Calculated properties

Crystal & Symmetry & Case & Functional & Remark & Result & measured \\
\hline
WP2 & C2/m & - & SCAN & doubtful: the average over energy may be far from the value at the Fermi level itself, and can even change the other way & density of states within about 0.4 eV of the Fermi level 0.286 states/eV per atom & - \\
ordered Ta$_{0.25}$Nb$_{0.75}$Pt$_3$ & Fmm2 & - & PET-OMat-S (machine-learned potential) & - & shear modulus (Hill average) 95.86 GPa; Young's modulus (Hill average) 254.9 GPa; highest zone-centre vibration of the computed cell 199.3 cm⁻¹; energy of mixing from TaPt3 and NbPt3 in the Pmmn structure -0.357 meV/atom; Poisson's ratio (Hill average) 0.329; longitudinal speed of sound in a polycrystal 4.543 km/s & - \\
ordered Sc$_4$Pt$_3$Sn$_{0.5}$Ge$_{0.5}$ & Fmm2 & - & r2SCAN & - & mean distance from Sn to its 9 nearest neighbours 2.897 Å & - \\
strontium palladium copper arsenide (Sr$_2$PdCuAs$_2$) & Amm2 & - & BEEF-vdW & - & density of states within about 0.4 eV of the Fermi level 0.311 states/eV per atom & - \\
titanium copper hydride (Ti$_2$CuH$_2$) & I4/mmm & - & OFR2 & doubtful: it includes the strain energy of another functional's geometry & energy of formation -0.3 eV/atom & - \\
ordered W$_{0.5}$Mo$_{0.5}$S$_{1.5}$Se$_{0.5}$ & - & Br on the Se site in a sheet, substituted fraction x = 1/6 & PBEsol & doubtful & work function 3.8 eV & - \\
barium tin copper selenide (BaSnCuSe$_3$) & P2$_1$/m & (001) facet, 8.6 Å thin film & r2SCAN & - & density of states within about 0.2 eV of the Fermi level 0.596 states/eV per atom & - \\
VMnGa & I4mm & - & r2SCAN & - & lowest optical phonon at the zone centre (negative if imaginary) 192.1 cm⁻¹ & - \\
SrAu2Zn2 & I4/mmm & - & PBEsol+D3(BJ) & - & density of states within about 0.2 eV of the Fermi level 0.411 states/eV per atom & - \\
ordered Ag$_6$Sn$_{0.5}$Ge$_{0.5}$SO$_8$ & I-4m2 & - & N12 & doubtful: it includes the strain energy of another functional's geometry & energy of formation -0.7 eV/atom & - \\
Li-Rh-Zn compound LiRhZn & Pm & - & HSE12+SOC & - & density of states within about 0.4 eV of the Fermi level 0.252 states/eV per atom & - \\
M'-type YTaO$_4$ & - & Mn on the Ta site, substituted fraction x = 1/4 & HSE06 & - & lattice constant a 5.057 Å; lattice constant b 5.439 Å; lattice constant c 5.257 Å; mean distance from the doped site to its 6 nearest neighbours 1.908 Å; change in volume per atom -2.377 % & - \\
lanthanum palladium titanium germanide (La$_2$Pd$_3$TiGe$_4$) & C222 & Cd on the Pd site (5-fold site), substituted fraction x = 1/9 & r2SCAN & - & density of states within about 0.4 eV of the Fermi level 0.426 states/eV per atom & - \\
Na$_2$GeS$_3$ & P2$_1$/c & Te on the S site (5-fold site), substituted fraction x = 1/12 & OFR2 & doubtful: it includes the strain energy of another functional's geometry & substitution energy 0.8 eV & - \\
W-Ru-Co compound W$_2$Ru$_5$Co & Amm2 & neutral O at an interstitial site, 32-site supercell & r2SCAN & - & largest shift of a host atom 0.278 Å & - \\
ordered GaP$_{0.5}$As$_{0.5}$ & Pmc2$_1$ & - & evGW@r²SCAN & - & calculated widest gap near the Fermi level 1.741 eV; calculated gap between filled and empty levels 1.741 eV & GaP0.5As0.5 (alloy, F-43m): band gap 2.05 eV \\